When a carbon dopant on a nitrogen site (C(N)) (site 1 of 4) in monoclinic ordered Sc0.125In0.375Al0.5N [C2, no. 5] (1 in 16) is calculated with DFT-r2SCAN, the unit-cell parameter a is 6.654 Å, the b is 9.191 Å, the lattice parameter c is 6.658 Å, the average bond length at the dopant site (2 nearest neighbors) is 1.968 Å and the volume change per atom is 0.944 %.
When a lead dopant on a manganese site (Pb(Mn)) in rock-salt MnN [Fm-3m, no. 225] (1 in 16) is calculated with DFT-r2SCAN (remark: not the ground state), the substitutional energy is 5.28 eV.